First-principles data

an interstitial O2 molecule in amorphous InGaZnO4 (cooled at 270 K/ps), charge -1, as a superoxide ion, with O bonded to Zn at 2.13 Å, Zn at 2.30 Å, and O bonded to In at 2.22 Å, In at 2.38 Å | r2SCAN (remark: a learned potential made the glass) | O-O bond length 1.340 Å | highest harmonic wavenumber of the defect's atoms, with the host held 1073 cm-1 | mean Bader charge of that O -0.42 e